rev-vdW-DF2 run on the reaction SiI2N(C(CH3)(NCH3))(CH3)* → Me-amd* + SiI2* on Si-terminated IrSi(011) (axes b < a < c), Me-amd: N,N'-dimethylacetamidinate (remark: this method missed its lab check) finished: activation barrier relative to the adsorbed reactant = 0.52 eV
r2SCAN+rVV10//rev-vdW-DF2 run on dissociation step *Ru(PF2)2(PF3) → *Ru(PF2)2 + *PF3 on the (0001) facet of Ru (remark: the same calculation in rev-vdW-DF2 missed its lab check; a ligand is bound by another atom than usual) finished: activation barrier relative to the adsorbed reactant = 0.54 eV
RPBE//rev-vdW-DF2 run on reaction Mo(PhEt)2* → Mo(cyclo[C(CHCH3)CHCHCHCHCH])(PhEt)* + H* on Mo(110) precovered with 9.1 H per nm², 1.75 nm² cell, PhEt: ethylbenzene (remark: the reactant is unbound in this method, so this means little) finished: activation barrier relative to the adsorbed reactant = 0.38 eV
RPBE//rev-vdW-DF2 run on dissociation of adsorbed CpH into adsorbed Cp and H on Al/Sc-terminated Al3Sc(111) finished: activation barrier relative to the adsorbed reactant = 0.42 eV, apparent activation energy relative to the gas-phase reactant = 0.30 eV
r2SCAN+rVV10//rev-vdW-DF2 run on splitting of surface-bound Si2H6 into 2 surface-bound SiH3 fragments on rhodium(111) with a pre-existing silicon coverage of 9.9 atoms per nm², surface cell area 1.01 nm² (remark: the same calculation in rev-vdW-DF2 missed its lab check on clean surfaces' barriers; the slab's lower magnetic state isn't used) finished: activation barrier relative to the adsorbed reactant = 0.40 eV, reverse activation barrier from the separately adsorbed products = 2.02 eV, apparent activation energy relative to the gas-phase reactant = 0.00 eV
r2SCAN+rVV10//rev-vdW-DF2 run on reaction CpH* → (Cp)* + H* on Al-terminated θ-CuAl2(001) (remark: the same calculation in rev-vdW-DF2 missed its lab check) finished: activation barrier relative to the adsorbed reactant = 1.32 eV, apparent activation energy relative to the gas-phase reactant = -0.41 eV
r2SCAN+rVV10//rev-vdW-DF2 run on dissociation step *CHCHCCHCH → *CHCHCCH + *CH on the (111) facet of Cu (remark: the same calculation in rev-vdW-DF2 missed its lab check) finished: activation barrier relative to the adsorbed reactant = 2.21 eV
optB88-vdW//rev-vdW-DF2 run on dissociation of adsorbed NH3 into NH2* and H* on Si-terminated CoSi2(111) (remark: the same calculation in rev-vdW-DF2 missed its lab check; a stray imaginary mode, so a lower structure may lie near) finished: activation barrier relative to the adsorbed reactant = 0.97 eV, apparent activation energy relative to the gas-phase reactant = 0.13 eV
rev-vdW-DF2 run on Ti(CH2)(CH3)(a) → Ti(CH3)(a) + CH2(a) on the Si-terminated (111) surface of TiSi2 with the C54 structure (remark: this method missed its lab check) finished: activation barrier relative to the adsorbed reactant = 0.59 eV
r2SCAN+rVV10//rev-vdW-DF2 run on H elimination from cyclo[CH2CH2CHCHCH]* to give CpH* and H* on the N/Ti-terminated (100) facet of TiN (remark: the same calculation in rev-vdW-DF2 missed its lab check) finished: activation barrier relative to the adsorbed reactant = 1.31 eV
r2SCAN+rVV10//rev-vdW-DF2 run on dissociation of adsorbed CH3NCH2 into adsorbed CH3NCH and H on Co(0001) (remark: the same calculation in rev-vdW-DF2 missed its lab check) finished: activation barrier relative to the adsorbed reactant = 0.26 eV, apparent activation energy relative to the gas-phase reactant = -1.42 eV
RPBE//rev-vdW-DF2 run on decomposition of adsorbed Mo(HF)(NH)F2 to adsorbed Mo(NH)F2 and HF over the Mo/N-terminated (001) surface of β-Mo2N finished: activation barrier relative to the adsorbed reactant = 0.33 eV
r2SCAN+rVV10//rev-vdW-DF2 run on the reaction ring-C6* → chain-C6* on Si-terminated Mo3Si(110), chain-C6: a chain of bare carbon atoms, ring-C6: a ring of bare carbon atoms (remark: the same calculation in rev-vdW-DF2 missed its lab check) finished: activation barrier relative to the adsorbed reactant = 0.70 eV
optB88-vdW//rev-vdW-DF2 run on splitting of chemisorbed MoO2Br2 into adsorbed MoOBr2 and an oxygen adatom on Si-terminated MoSi2(112) with the tetragonal structure (remark: the same calculation in rev-vdW-DF2 missed its lab check) finished: activation barrier relative to the adsorbed reactant = 0.36 eV, apparent activation energy relative to the gas-phase reactant = -2.74 eV
optB88-vdW//rev-vdW-DF2 run on the reaction H2O* → OH* + H* on Al/Ni-terminated NiAl(110) (remark: the same calculation in rev-vdW-DF2 missed its lab check) finished: activation barrier relative to the adsorbed reactant = 0.56 eV, apparent activation energy relative to the gas-phase reactant = 0.00 eV
rev-vdW-DF2 run on dissociation of adsorbed CHCHCHCHC(CH)O into adsorbed CHCHCHCHC(C)O and H on Ir(211) (remark: this method missed its lab check) finished: activation barrier relative to the adsorbed reactant = 1.03 eV
r2SCAN+rVV10//rev-vdW-DF2 run on dissociation of adsorbed CHNH2 into adsorbed CNH2 and H on W(110) (remark: the same calculation in rev-vdW-DF2 missed its lab check) finished: activation barrier relative to the adsorbed reactant = 0.29 eV
r2SCAN+rVV10//rev-vdW-DF2 run on reaction AlH2(Cp)* → AlH2* + (Cp)* on Al-terminated RuAl(100) (remark: the same calculation in rev-vdW-DF2 missed its lab check) finished: activation barrier relative to the adsorbed reactant = 0.88 eV, apparent activation energy relative to the gas-phase reactant = -1.81 eV
optB88-vdW//rev-vdW-DF2 run on the reaction Al(CH3CH(CH2)CH3)Br* → Al(CH3CH(CH2)CH3)* + Br* on Al-terminated Al3Ti(110) (remark: the same calculation in rev-vdW-DF2 missed its lab check; the top lies below the separated reactants or products) finished: activation barrier relative to the adsorbed reactant = 0.14 eV
optB88-vdW//rev-vdW-DF2 run on SiN(CH3)2(ads) → N(CH3)2(ads) + Si(ads) on Ni-terminated δ-Ni2Si(100) (axes b < a < c) (remark: the same calculation in rev-vdW-DF2 missed its lab check) finished: activation barrier relative to the adsorbed reactant = 0.84 eV
rev-vdW-DF2 run on surface reaction Ta(NH2)Cl5* → TaCl5* + NH2* on the N termination of ε-phase TaN(10-11) (remark: this method missed its lab check; further bonds break past the saddle) finished: activation barrier relative to the adsorbed reactant = 0.53 eV
rev-vdW-DF2 run on *SiH3F → *SiH2F + *H on the Co/Si-terminated CoSi(100) facet (remark: this method missed its lab check; it probably has a faster way to split) finished: activation barrier relative to the adsorbed reactant = 0.16 eV, apparent activation energy relative to the gas-phase reactant = -1.00 eV
optB88-vdW//rev-vdW-DF2 run on TiF* → Ti* + F* step on the mixed Si–Ti-terminated Ti5Si3(0001) slab (remark: the same calculation in rev-vdW-DF2 missed its lab check) finished: activation barrier relative to the adsorbed reactant = 0.73 eV
RPBE//rev-vdW-DF2 run on the reaction SiClN(CH3)2* → SiN(CH3)2* + Cl* on Si-terminated ZrSi2(021) (axes c < a < b) (remark: the barrier may be too low, as DFT didn't follow the whole path) finished: activation barrier relative to the adsorbed reactant = 0.02 eV